Simulation summary

## F_O defect in a-Ga-Zn-O (Ga/Zn = 5/1), in place of an O atom that had three Ga neighbors at 1.79, 1.88 and 1.91 Å, Fermi level at the bottom of the conduction band, with 1/2 F₂ and 1/2 O₂ as references
DD-PBE0 results
remark: a learned potential made the glass; not checked against measurements; one site in one model; it settled at another place or with other bonds
formation energy in charge state +1: 1.02 eV

## CH₃CHCHC* on Rh(100)
optB88-vdW//rev-vdW-DF2 results
remark: the same calculation in rev-vdW-DF2 missed its lab check
ΔE_form (ref. CH₄(g) and H₂(g)): 2.78 eV

## CH₃CHI adsorbed on Mo(110) already carrying 8.9 Cl adatoms per square nanometre, surface cell area 1.12 nm²
rev-vdW-DF2 results
remark: this method missed its lab check on clean surfaces; the layer rearranges into a higher form than its reference, and a lower one may exist
formation energy relative to CH₄(g), HI(g) and H₂(g): 2.54 eV

## O interstitial near the SiO₂–Si(111) interface, d = 5.6 Å from interface 2 into the a-SiO₂, q = 0: bonded to 2 Si, q = -2: bonded to 2 Si, Fermi level at the valence-band maximum of Si, relative to O₂ molecules
r²SCAN results
remark: one site in one model; the defect moves or rebonds away from this site; not checked against measurements
defect formation energy in charge state 0: 1.35 eV
defect formation energy in charge state -1: 1.14 eV

## RuCl(CO) on the Al/Ru-terminated (110) surface of RuAl
rev-vdW-DF2 results
remark: this method missed its lab check
E_f [Ru(s)/CH₄(g)/H₂O(g)/HCl(g)/H₂(g) references]: 0.63 eV

## Ni2Al3 in P-3m1, neutral Ni vacancy
RPBE on r2SCAN geometries results
remark: not checked against measurements
formation energy relative to bulk Ni: 1.93 eV

## SiH₂I adsorbed at Ni/Si-terminated NiSi(111) with 1.9 nm⁻² of pre-adsorbed dmap, 1.54 nm² cell, dmap: 1-dimethylamino-2-propoxide
optB88-vdW//rev-vdW-DF2 results
remark: the same calculation in rev-vdW-DF2 missed its lab check on clean surfaces; the layer has a lower arrangement that the search missed
formation energy relative to SiH₄(g), HI(g) and H₂(g): -2.01 eV

## SiCl/WSi₂(112) adsorption system (tetragonal phase, Si-terminated, 14.5 Si/nm² preadsorbed), surface cell area 1.24 nm²
optB88-vdW//rev-vdW-DF2 results
remark: the same calculation in rev-vdW-DF2 missed its lab check on clean surfaces; the surface itself rearranges; the layer rearranges into a lower form than its reference; the search may have missed a lower arrangement of the layer
formation energy relative to SiH₄(g), HCl(g) and H₂(g): -1.56 eV
shift in adsorption energy vs. the clean surface (positive if weaker): -0.48 eV

## CH₃CH(CH₃)O* on Co(0001)
r2SCAN+rVV10//rev-vdW-DF2 results
remark: the same calculation in rev-vdW-DF2 missed its lab check
formation energy relative to CH₄(g), H₂O(g) and H₂(g): 1.03 eV

## hydrogen interstitial close to the amorphous La₂O₃/amorphous HfO₂ interface, 6.3 Å from interface 2 in a-La₂O₃, bonded to 1 O for q = +1 and to 4 La for q = -1, EF at the VBM of a-La₂O₃, relative to H₂ molecules
HSE06 results
remark: one site in one model; the H stays a proton, with its electrons on the stack's own atoms; not checked against measurements
defect formation energy in charge state 0: 0.79 eV

## substitutional N on an O site near the amorphous Al₂O₃/amorphous InGa₃Zn₂O₈ interface, 1.1 Å into the amorphous InGa3Zn2O8 from interface 1, at a site bonded to 2 Ga + 1 In, Fermi level at the VBM of amorphous InGa3Zn2O8, against N2 molecules and O2 molecules
HISS results
remark: one site in one model; includes a wider rearrangement of the stack; not converged with the cell's size; an unsure charge correction; not checked against measurements
defect formation energy in charge state +5: -7.86 eV

## atomic O on MeCp/Ru(0001) (1.9 MeCp per nm²), surface cell area 1.59 nm²
rev-vdW-DF2 results
remark: this method missed its lab check on clean surfaces
ΔE_form (ref. H₂O(g) and H₂(g)): -0.60 eV